Simulation summary

1. Zr2Pt3Si4 in Cmce, (110) surface, 7.6 Å film: hybrid DFT (HSE06) (remark: doubtful: it includes the strain energy of another functional's geometry) γ_surf 1.6 J m-2
2. Fe4Ni(10-11) surface in R-3m, film 8.4 angstroms in thickness: MACE-MPA-0 (machine-learned potential) γ_surf 2.3 J m-2
3. KGeF3(100) surface in P21/m, film 13.5 angstroms in thickness: SOGGA (remark: doubtful: it includes the strain energy of another functional's geometry) γ_surf 0.1 J m-2
4. BaPdP in P-6m2, (11-20) surface, 10.4 Å film: DFT (r2SCAN) γ_surf 0.9 J m-2